DFT results

Compound	Space group	Case	Method	Remark	Result
monoclinic IrHgO4	P2/m	-	hybrid DFT (HSE06)	doubtful: it includes the strain energy of another functional's geometry	ΔEf -0.10 eV per atom
monoclinic BaAs3	C2/m	uniaxially strained by +2% along [001]	DFT (r2SCAN)	-	longest Ba–neighbour distance in the first coordination sphere 3.798 Å; average strain perpendicular to the loading direction -0.450 %
Na2PtS2	Immm	-	hybrid DFT (HSE06)	-	calculated energy band gap 1.82 eV
hexagonal KNbS2	P-6m2	-	PBEsol+DMFT	-	highest long-lived on-site d-electron moment in the paramagnetic (PM) phase 0.028 Bohr magnetons; largest instantaneous d-electron local moment 1.656 Bohr magnetons
rhombohedral BaGa2PbO6	R-3	-	SevenNet-0 (machine-learned potential)	-	V/N 16.1 Å³ per atom
monoclinic Fe4ZnGa	C2/m	all spins aligned parallel	DFT (PBEsol)	-	unit cell dimension a 8.579 Å; lattice parameter b 4.028 Å; length of lattice vector c 4.994 Å; calculated density 8.473 g cm⁻³; mean nearest-neighbour distance 2.444 Å
tetragonal Co5Pt4	I4/mmm	-	MS-B86bl	-	magnetic moment 1.25 μB/atom
monoclinic Mo2Ir3Co3	Pm	uniaxially strained by +1.5% along [100]	DFT (PBEsol)	-	magnetic moment 0.13 μB/atom